Simulation summary

MgZn7Se8 [I-42m] by LDA (remark: doubtful: it includes the strain energy of another functional's geometry) => formation energy -0.65 eV/atom